Simulation summary

r²SCAN gives tetragonal SrPtIn₆ [P4/mmm] a superconducting critical temperature Tc at μ* = 0.10 of 0.29 K and a superconducting critical temperature Tc at μ* = 0.16 of 0.00 K.
r²SCAN gives KNaThF6 [P-3] a vibrational frequency with the highest IR intensity of 199 cm-1, an IR intensity of the most intense mode of 635 km/mol, a total intensity of the IR-active modes of 2134 km/mol and a highest polar LO phonon frequency of 482 cm-1.